Calculated properties

When Ti2AlO [P63/mmc, #194] is calculated with MACE-MPA-0 (machine-learned potential), the elastic constant C44 is 111.5 GPa, the Poisson's ratio (Hill average) is 0.282, the longitudinal speed of sound in a polycrystal is 7.938 km/s, the transverse speed of sound in a polycrystal is 4.376 km/s and the elastic Debye temperature is 618.9 K.

When CsAgMgTe2 [I-4m2, #119] is calculated with PET-OMat-S+D3(BJ) (machine-learned potential), the elastic constant C44 is 12.83 GPa, the Poisson's ratio (Hill average) is 0.273, the longitudinal speed of sound in a polycrystal is 2.764 km/s, the transverse speed of sound in a polycrystal is 1.545 km/s and the elastic Debye temperature is 160.8 K.

We ran PBEsol on PtGe2 [Fm-3m] and found that its elastic constant C44 is 12.16 GPa, its Drude plasma energy (mean over directions) is 6.207 eV, its resistivity times mean free path, ρλ (mean over directions) is 10.96 10⁻¹⁶ Ω m², its Poisson's ratio (Hill average) is 0.447, its longitudinal speed of sound in a polycrystal is 3.790 km/s and its transverse speed of sound in a polycrystal is 1.175 km/s.

We ran PET-MAD-S 1.6 (machine-learned potential) on KAg2AsCl6 [R-3] and found that its elastic constant C44 is 5.55 GPa, its Poisson's ratio (Hill average) is 0.323, its longitudinal speed of sound in a polycrystal is 2.850 km/s, its transverse speed of sound in a polycrystal is 1.459 km/s and its elastic Debye temperature is 158.7 K.

When MgLaCu2Al [I-4m2] is calculated with PET-OMat-S (machine-learned potential), the elastic constant C44 is 31.76 GPa and the Poisson's ratio (Hill average) is 0.383.

When ScTa2Ga4 [I4/mmm, #139] is calculated with MACE-MPA-0 (machine-learned potential), the elastic constant C44 is 49.30 GPa, the Poisson's ratio (Hill average) is 0.291, the longitudinal speed of sound in a polycrystal is 4.643 km/s, the transverse speed of sound in a polycrystal is 2.522 km/s and the elastic Debye temperature is 324.5 K.

When CuSc2InN [P4/mmm, #123] is calculated with MACE-MPA-0 (machine-learned potential), the elastic constant C44 is 76.57 GPa, the Poisson's ratio (Hill average) is 0.217, the longitudinal speed of sound in a polycrystal is 5.230 km/s, the transverse speed of sound in a polycrystal is 3.144 km/s and the elastic Debye temperature is 411.8 K.

When InGeO3 [P-31m, #162] is calculated with PET-MAD-S 1.6+D3(BJ) (machine-learned potential), the elastic constant C44 is 27.93 GPa, the Poisson's ratio (Hill average) is 0.323, the longitudinal speed of sound in a polycrystal is 5.562 km/s, the transverse speed of sound in a polycrystal is 2.845 km/s and the elastic Debye temperature is 389.5 K.

We ran LDA on Rb2Pt [Fm-3m, #225] and found that its elastic constant C44 is 6.15 GPa, its Poisson's ratio (Hill average) is 0.331, its longitudinal speed of sound in a polycrystal is 2.279 km/s, its transverse speed of sound in a polycrystal is 1.146 km/s and its elastic Debye temperature is 115.9 K.

We ran SevenNet-0 (machine-learned potential) on NbRh2 [P63/mmc, #194] and found that its elastic constant C44 is 13.58 GPa, its Poisson's ratio (Hill average) is 0.448, its longitudinal speed of sound in a polycrystal is 4.946 km/s, its transverse speed of sound in a polycrystal is 1.514 km/s and its elastic Debye temperature is 205.6 K.

When RuNi4Al5 [P4/mmm, #123] is calculated with MACE-MPA-0 (machine-learned potential), the elastic constant C44 is 108.9 GPa, the Poisson's ratio (Hill average) is 0.294, the longitudinal speed of sound in a polycrystal is 6.698 km/s, the transverse speed of sound in a polycrystal is 3.617 km/s and the elastic Debye temperature is 519.4 K.

When AgZnSn [F-43m, #216] is calculated with PBEsol, the elastic constant C44 is 18.08 GPa, the Drude plasma energy (mean over directions) is 7.785 eV, the resistivity times mean free path, ρλ (mean over directions) is 9.922 10⁻¹⁶ Ω m², the Poisson's ratio (Hill average) is 0.425, the longitudinal speed of sound in a polycrystal is 3.326 km/s and the transverse speed of sound in a polycrystal is 1.199 km/s.